Simulation summary

[CCSD(T)//ωB97X-D3(BJ)] the gas-phase dissociation SiH2FI → SiHFI + H (remark: not checked against measurements): bond cleavage energy at 0 K = 3.90 eV
[B2GP-PLYP-D3(BJ)//ωB97X-D3(BJ)] gas-phase dissociation c-C4H6F2 → C4H5F2 (SMILES FC1(F)[CH]CC1) + H, parent molecule: 1,1-difluorocyclobutane (remark: not checked against measurements): bond cleavage energy at 0 K = 4.22 eV
[ωB97M-V//ωB97X-D3(BJ)] splitting of a free RuO2F2 molecule into neutral RuOF2 and O fragments (remark: not checked against measurements; unsure, as CCSD(T) disagrees): bond cleavage energy at 0 K = 3.22 eV
[r2SCAN-D4//ωB97X-D3(BJ)] gas-phase dissociation InCl3(thf) → InCl2(thf) + Cl, thf: tetrahydrofuran (remark: not checked against measurements): bond cleavage energy at 0 K = 3.93 eV